Computed values

Within RPBE ΔSCF on r2SCAN+rVV10 geometries, a surface Pd atom (bonded to 2 H and 9 Pd; 0.1 Å above the adsorbate-free surface's top heavy atom) beside reacted AsH3 (split into As (on Pd) and 3 × H (on Pd)) on clean (111) surface of palladium (coverage 0.95 per nm²) (remark: its lab check passed, but had no case like this; other products may be lower) is found to have a core-level Pd 3d5/2 binding energy (from the Fermi level, calibrated to one measured line) of 335.23 eV and a core-level Pd 3d5/2 binding-energy shift (relative to the substrate's own line) of 0.14 eV.